Computed values

[r2SCAN meta-GGA] monoclinic Sn₅Se₇(001) slab (#12): surface energy = 0.11 J/m2
[r2SCAN+U] ZnNi4O5 (C2/m), (101) surface: surface energy = 1.07 J/m2
[r2SCAN meta-GGA] tetragonal CaCu₄P₂(211) slab (#136): surface energy = 1.00 J/m2
[r2SCAN meta-GGA] tetragonal Ag₅Zn₄Al(111) slab (#123): surface energy = 0.97 J/m2
[r2SCAN meta-GGA] tetragonal PbTiO₃(100) slab (#99): surface energy = 0.82 J/m2
[r2SCAN+rVV10] KLaTe2 (R-3m), (0001) surface: surface energy = 0.46 J/m2
[r2SCAN meta-GGA] orthorhombic CaRhSi₂(131) slab (#63): surface energy = 1.10 J/m2
[r2SCAN meta-GGA] Ba2LaTaO6 (C2/m), (100) surface: surface energy = 0.98 J/m2
[r2SCAN meta-GGA] orthorhombic YNiO₃(11-2) slab (#62): surface energy = 1.46 J/m2
[r2SCAN meta-GGA] Cu3Au-type MnPd₃(110) slab: surface energy = 1.76 J/m2
[r2SCAN meta-GGA] BeGeAs2 (I-42d), (111) surface (remark: may be polar): surface energy = 1.04 J/m2
[r2SCAN meta-GGA] monoclinic Mg₂PtSi₂(10-1) slab (#12): surface energy = 1.04 J/m2